DFT results

rev-vdW-DF2 run on bond scission in Si3H8* yielding SiH3SiHSiH3* + H* on Si-terminated CoSi2(111) after adsorption of an additional 16.1 Si atoms nm⁻², supercell area of 1.12 nm² (remark: not checked against measurements) finished: reaction energy for separately adsorbed reactants and products = -0.98 eV